Simulation summary

With r2SCAN, we obtain for the Tl_In defect in MnPd6In (P4/mmm) (1/4 substitution) a substitution energy E_sub of 1.03 eV.
Calculations on the Ag_Hg defect (next to 1 Cl and 1 P) in Hg2PCl2 (C2/m) (1/12 substitution) with PET-OMat-S (machine-learned potential) yield a substitution energy E_sub of 0.55 eV.
With LDA, we obtain for the Pd_Sn defect in ζ′-Au5Sn (1/4 substitution) (remark: doubtful: it includes the strain energy of another functional's geometry) a substitution energy E_sub of 0.40 eV.
With HSE06, we obtain for the In_Ru defect (site 1 of 2) in Ba4Ru3O10 (Cmce) (1/6 substitution) (remark: doubtful: it includes the strain energy of another functional's geometry) a substitution energy E_sub of -0.57 eV.
With r2SCAN, we obtain for the Hf_La defect (next to 4 La and 12 Pt) in La3YPt8 (Cm) (1/9 substitution) a substitution energy E_sub of 1.65 eV.
With PBEsol, we obtain for the Rh_Co defect (site 2 of 3) in La2Co3RuGe4 (C222) (1/9 substitution) a substitution energy E_sub of -0.69 eV.
Calculations on the Si_Sb defect (next to 4 Ga) in InGaPSb (P-4m2) (1/8 substitution) with HSE06 (remark: doubtful: it includes the strain energy of another functional's geometry) yield a substitution energy E_sub of 1.08 eV.
With r²SCAN+SOC, we obtain for B substituting for C (next to 6 Nb) in TiNbCAs (P-3m1) (1 in 8) a substitution energy E_sub of 0.07 eV.
Calculations on the Te_S defect (site 1 of 4) in ordered In0.75Ga0.25S (P2/m) (1/16 substitution) with PET-MAD-S 1.6 (machine-learned potential) yield a substitution energy E_sub of 0.92 eV.
Calculations on the Ni_Pt defect in PtB (R-3m) (1/14 substitution) with HSE06 yield a substitution energy E_sub of 0.40 eV.
With BEEF-vdW, we obtain for the In_Ga defect in Mg6ZnGa (Amm2) (1/8 substitution) (remark: doubtful: it includes the strain energy of another functional's geometry) a substitution energy E_sub of 0.09 eV.
With PBEsol, we obtain for the Sc_Cd defect in stannite Cu2CdGeSe4 (I-42m) (1/5 substitution) a substitution energy E_sub of -1.50 eV.
With r2SCAN, we obtain for the S_C defect in B1 ZrC (1/16 substitution) (remark: doubtful) a substitution energy E_sub of -1.44 eV.
Calculations on As substituting for Te (3-fold site) in BaScAuTe3 (Cmcm) (1 in 18) with HSE06 (remark: doubtful: the run may have ended in a false, metastable or unconverged electronic or spin state) yield a substitution energy E_sub of 1.31 eV.
With PET-OMat-S (machine-learned potential), we obtain for the Sn_Al defect in Mg6ZnAl (P-6m2) (1/6 substitution) a substitution energy E_sub of -0.38 eV.
Calculations on Te substituting for Sb (site 2 of 3) in Ga3AlAsSb3 (P1) (1 in 12) with r2SCAN (remark: doubtful) yield a substitution energy E_sub of 0.32 eV.